Computed values

Q: What does r2SCAN+rVV10 give for an unsupported (112) thin film of I41/amd anatase TiO₂ with a thickness of 6 metal-atom layers (with 3 H2O taken up on each face per 29 Å² cell) (remark: not checked against measurements)?
A: The surface stress along the cell's 5.34 Å edge (positive if tensile) is -0.17 N/m, the surface stress perpendicular to the cell's 5.34 Å edge (positive if tensile) is 0.69 N/m and the magnitude of the shear surface stress along the cell's 5.34 Å edge is 0.03 N/m.